First-principles data

- amorphous SiO2 with 4.1 Si-CH3 groups/nm², reaction aniline → NHPh* + H* (by N-H scission, opening one of the surface's Si-O bonds), 1.45 nm² cell, gas at 10 Pa: transition-state theory on r2SCAN+rVV10 (remark: this method missed its lab check on sticking probabilities; may include the release of crowding strain; one patch of a glass that a learned potential made; the saddle covers only part of the step; the slab may have a lower form) Arrhenius activation energy of the surface reaction starting from the adsorbed state at 250 °C 1.18 eV, log10 of the prefactor of the reaction from the adsorbed state in s⁻¹ at 250 °C 11.6, log10 of the surface reaction rate constant relative to the adsorbed state, k in s⁻¹, T = 250 °C 0.2, log kb (base 10, backward reaction, s⁻¹) at 250 °C 4.6, log10 of the site-normalized forward reaction rate in s⁻¹ at 250 °C, treating the reaction as irreversible -5.4